Calculated properties

crystal	space group	system	functional	E<sub>f</sub> [eV per atom]	experiment
Co-Ru compound CoRu	P6<sub>3</sub>/mmc, No. 194	-	r2SCAN	0.2	-
strontium borophosphate (SrBPO<sub>5</sub>)	P3<sub>1</sub>, No. 144	-	HSE06	-2.8	-
silicon(IV) selenide (SiSe<sub>2</sub>)	I-42d, No. 122	-	HSE06	-0.5	SiSe2 (phase not stated): formation enthalpy = -177.6 kJ/mol (single crystal, 298.15 K, fluorine combustion calorimetry)
Bi<sub>2</sub>S<sub>2</sub>Te	Pnma, No. 62	-	r2SCAN+rVV10	-0.4	-
neodymium copper oxide Nd<sub>2</sub>Cu<sub>2</sub>O<sub>5</sub>	P4<sub>2</sub>/m, No. 84	-	r2SCAN+U	-2.4	-
bismuth iron oxide Bi<sub>2</sub>FeO<sub>5</sub>	P1, No. 1	-	r2SCAN+U+rVV10	-1.4	-
hafnium zirconium nitride Hf<sub>4</sub>Zr<sub>3</sub>N	P6<sub>3</sub>22, No. 182	-	r2SCAN	-0.5	-
erbium hafnium zinc silicide ErHfZnSi<sub>2</sub>	C2/m, No. 12	-	r2SCAN	-0.7	-
bismuth copper oxide BiCu<sub>4</sub>O<sub>4</sub>	I4/mmm, No. 139	-	r2SCAN+rVV10	-0.8	-
magnesium platinum fluoride Mg<sub>3</sub>Pt<sub>5</sub>F<sub>24</sub>	R-3, No. 148	-	r2SCAN	-2.1	-
magnesium beryllium oxide MgBeO<sub>2</sub>	Pca2<sub>1</sub>, No. 29	-	r2SCAN	-2.9	-
magnesium difluoride (MgF<sub>2</sub>)	P-31m, No. 162	nonmagnetic calculation	r2SCAN+rVV10	-3.8	MgF2 (sellaite, P42/mnm): formation enthalpy = -1124.2 kJ/mol (298.15 K)